Calculated properties

ordered Ga0.5Al0.5Sb0.25P0.25As0.5 in Aem2, orthorhombic, -1.5% isotropic strain within the (010) plane; GFN1-xTB (tight binding); strain energy: 3.739 meV/atom; average in-plane normal stress (+ tensile, − compressive): -1.753 GPa
TaSF2 in P4/mmm; DFT (PBEsol); bulk modulus K: 118 GPa
ordered Cd0.375Zn0.625S in P3m1, trigonal; SevenNet-l3i5 (machine-learned potential); modulus of rigidity (Hill average): 20.73 GPa; Young's modulus (Voigt–Reuss–Hill average): 55.89 GPa; elastic constant C11: 88.51 GPa; elastic constant C12: 47.67 GPa; elastic constant C13: 42.10 GPa; elastic constant C33: 114.5 GPa
CdBeSSe in P3m1, trigonal; r²SCAN+rVV10; volume per atom: 21 Å³ per atom
VTi3Si3Ge in Pm, monoclinic; DFT (PBE); density of states N(E) averaged over approximately EF ± 0.2 eV: 0.626 states/eV per atom
SbInSeTe2, 2D sheet; PW91 (remark: doubtful); ionisation energy: 4.6 eV
CoMg intermetallic in P-6m2, hexagonal; DFT (PBE) (remark: doubtful: it includes the strain energy of another functional's geometry); E_f: 0.5 eV/atom
Zr3Cu4Si2 in P-62m, on the lattice of Zr3Cu4Ge2; TPSS; density of states N(E) averaged over approximately EF ± 0.2 eV: 0.392 states/eV per atom
SnO2 (tin oxide) in P42/nmc, tetragonal; DFT (PBE); computed Eg (direct): 1.102 eV [experiment: SnO2 (P42/mnm): band gap 3.6 eV (n-type)]
Cs2TaNbO6 in Pmm2, -2.4% biaxial strain in the (001) plane; DFT (PBE) (remark: doubtful); conduction-band effective mass: 0.54 m₀
Al2PCl in Pmn21, orthorhombic; DFT (PBE); lowest optical-branch frequency at the BZ center (negative for an imaginary mode): 47.93 cm⁻¹; average high-frequency dielectric constant: 6.944; static refractive index n(0) averaged over directions: 2.635
Hf4In2BO in P-3m1, trigonal; PET-OMat-S (machine-learned potential); modulus of rigidity (Hill average): 52.33 GPa; Young's modulus (Voigt–Reuss–Hill average): 134.9 GPa; elastic constant C11: 160.6 GPa; elastic constant C12: 65.48 GPa; elastic constant C13: 80.29 GPa; elastic constant C33: 193.1 GPa